Q: What does DFT (PBE) give for neutral Cu on the B site (next to 1 Cu, 4 Ir and 2 Pd) in monoclinic Ir2PdCuB2 in Cc, #9 (24-atom supercell, referenced to the pure elements)?
A: The energy of formation is 3.39 eV.

Q: What does DFT (PBE) give for a F_i^0 center in Na2Li4CdCl8 in I4/mmm (30-site supercell, all Δμ = 0 relative to the elemental phases)?
A: The energy of formation is -0.90 eV.

Task: estimate the DFT (PBEsol) result for a Pt_Ni^0 center in PtNiSi2 in Pmc2_1 (32-site supercell, all Δμ = 0 relative to the elemental phases).
Answer: energy of formation -0.17 eV

Task: estimate the r2SCAN+D3(BJ) result for a neutral Ta vacancy in HfTaTe4 in P-3m1 (24-atom cell, from the pure elements).
Answer: energy of formation 1.72 eV

Q: What does DFT (PBEsol) give for a v_Pt^0 center in CuAu-type NiPt (in the platinum-rich limit, using a cell of 32 atoms)?
A: The energy of formation is 1.94 eV.

Q: What does DFT (LDA) give for a v_Sc^0 center in ScAlO3 in R-3 (40-site supercell, all Δμ = 0 relative to the elemental phases)?
A: The energy of formation is 13.38 eV.

Q: What does LAK give for a v_Ge^0 center (site 2 of 7) in PbGe7 in P3m1 (in the lead-rich limit, using a cell of 32 atoms) (remark: doubtful: it includes the strain energy of another functional's geometry)?
A: The energy of formation is 2.13 eV.

Task: estimate the RPBE+D3 result for a v_Ge^0 center in EuGe2-type SrGe2 (in the germanium-rich limit, using a cell of 27 atoms) (remark: doubtful: it includes the strain energy of another functional's geometry).
Answer: energy of formation 1.18 eV

Q: What does MACE-MPA-0 (machine-learned potential) give for a v_Ta^0 center (8-fold site) in Mn5Si3-type Ta5Si3 (in the tantalum-rich limit, using a cell of 32 atoms)?
A: The energy of formation is 1.55 eV.

Task: estimate the DFT (r2SCAN) result for a Ru_Li^0 center in LiRuZn2 in Fm-3m (32-site supercell, all Δμ = 0 relative to the elemental phases).
Answer: energy of formation 0.74 eV

Q: What does DFT (PBEsol) give for a v_O^0 center (next to 4 Cd) in ordered Mg0.25Cd0.5Zn0.25O in P3m1 (32-site supercell, all Δμ = 0 relative to the elemental phases)?
A: The energy of formation is 1.92 eV.

Task: estimate the DFT (PBEsol) result for a neutral P-on-B antisite (next to 5 B and 1 P) in B6P in R-3m (28-atom cell, P-rich).
Answer: energy of formation 4.65 eV

Q: What does optB86b-vdW give for a Li_i^0 center in SmSI-type HfNCl (biaxial ε∥ = +1.6%, (0001) plane in the ordered lattice's basis, cell size 24 atoms, μi at pure-element values) (remark: doubtful: it includes the strain energy of another functional's geometry)?
A: The energy of formation is -0.82 eV.

Task: estimate the DFT (r2SCAN) result for a neutral Ge vacancy (site 4 of 4) in SnGe4SeTe4 in Cm (30-atom cell, from the pure elements) (remark: doubtful: it includes the strain energy of another functional's geometry).
Answer: energy of formation 0.20 eV

Q: What does DFT (r2SCAN) give for a neutral H interstitial in ReMoO6 in P4mm (32-atom cell, from the pure elements) (remark: doubtful)?
A: The energy of formation is -0.59 eV.

Q: What does DFT (LDA) give for a neutral Cl vacancy in K2O6BrCl in R3m (70-atom cell, from the pure elements) (remark: doubtful: it includes the strain energy of another functional's geometry)?
A: The energy of formation is 2.03 eV.

Q: What does DFT (LDA) give for a neutral Se-on-S antisite (site 3 of 3) in Mo4Se4TeS3 in Cm (24-atom cell, from the pure elements) (remark: doubtful: it includes the strain energy of another functional's geometry)?
A: The energy of formation is 0.84 eV.

Q: What does rev-vdW-DF2 give for a W_Mo^0 center (site 2 of 2) in NbWMo2S8 in P3m1 (36-site supercell, all Δμ = 0 relative to the elemental phases) (remark: doubtful: it includes the strain energy of another functional's geometry)?
A: The energy of formation is 0.02 eV.

Q: What does SevenNet-0 (machine-learned potential) give for a neutral Ga vacancy (next to 3 As and 1 Sb) in Ga4PAs2Sb in Pm (under -2.4% of biaxial strain in the (001) plane (on the ordered crystal's own axes), 32-atom cell, from the pure elements)?
A: The energy of formation is 1.49 eV.

Task: estimate the PET-OMat-S (machine-learned potential) result for a neutral Zn vacancy (site 3 of 3) in MgZn3O4 in Cm (under -2.4% of biaxial strain in the (11-20) plane, 32-atom cell, from the pure elements).
Answer: energy of formation 5.35 eV

Task: estimate the revTPSS result for a v_Al^0 center in wurtzite AlN (in the nitrogen-rich limit, using a cell of 36 atoms) (remark: doubtful: it includes the strain energy of another functional's geometry).
Answer: energy of formation 6.30 eV

Task: estimate the SCAN result for a v_Cd^0 center in Li2CdGeO4 in C222_1 (32-site supercell, all Δμ = 0 relative to the elemental phases) (remark: doubtful: it includes the strain energy of another functional's geometry).
Answer: energy of formation 5.80 eV

Task: estimate the MACE-MPA-0 (machine-learned potential) result for a v_As^0 center in ordered GaSb0.25As0.75 in P-43m (32-site supercell, all Δμ = 0 relative to the elemental phases).
Answer: energy of formation 2.22 eV

Task: estimate the SevenNet-0+D3(BJ) (machine-learned potential) result for a v_In^0 center in ordered In0.4Al0.6As in Cm (30-site supercell, all Δμ = 0 relative to the elemental phases).
Answer: energy of formation 1.86 eV